hexagonal Nb$_{4}$InB$_{2}$P (P$\bar{6}$m2); r2SCAN+D3(BJ)+SOC; density of states within about 0.2 eV of the Fermi level: 0.217 states/eV per atom
tetragonal Ta$_{5}$Mo (P4/mmm); r²SCAN; calculated band gap: 0.0 eV
tetragonal ZrS (P4/nmm); GFN1-xTB (tight binding); density of states within about 0.4 eV of the Fermi level: 3.296 states/eV per atom
trigonal ordered Sn$_{0.5}$Ge$_{0.5}$ (P$\bar{3}$m1), under 4 GPa pressure; optB88-vdW; density of states within about 0.2 eV of the Fermi level: 0.220 states/eV per atom; mean Fermi velocity: 4.500 10⁵ m/s
cubic CaLaAuCu (F$\bar{4}$3m); GGA-PBEsol (remark: without LO-TO splitting); highest zone-center phonon frequency: 176 cm⁻¹
half-Heusler ZrIrAs (F-43m); MS0; calculated band gap: 0.4 eV
MgHgTe2 (I-42d); GGA-PBEsol (remark: without LO-TO splitting); highest zone-center phonon frequency: 253 cm⁻¹
ScMnRuSi2 (I-4m2); SCAN+rVV10; volume: 15 Å³ per atom
tetragonal GeSi$_{5}$ (I$\bar{4}$m2), uniaxially strained by -3% along [110]; Tersoff (force field); energy relative to the unstrained cell: 5.527 meV/atom; uniaxial stress, positive in tension: -2.809 GPa
rhombohedral Sr$_{4}$N$_{2}$HCl (R$\bar{3}$m); HSE; volume: 21 Å³ per atom
orthorhombic ZnAlB$_{4}$ (Immm); RPA@r2SCAN; formation energy: 0.1 eV per atom
trigonal Cu$_{2}$Al$_{3}$ (P$\bar{3}$m1), constrained to the Pt$_{2}$Al$_{3}$ lattice; r2SCAN-L; calculated band gap: 0.0 eV